Computed values

Formula; Space group; System; Method; Remark; Isotropic hyperfine coupling constant of ¹⁷⁷Hf [MHz]; Axial part (A∥ − A_iso)/2 of the ¹⁷⁷Hf hyperfine tensor [MHz]
monoclinic HfO2; P21/c; Ba on Hf's site next to Ti on Hf's site, charge -3, spin 1/2, about C1 symmetry, nucleus: Hf with 7 O at 2.01 to 2.26 Å, 3.84 Å from the atom with the most spin; HSE06 hybrid DFT; "hardly checked against measurements for such a metal; the isotropic part lacks core polarization"; 10.0; 0.41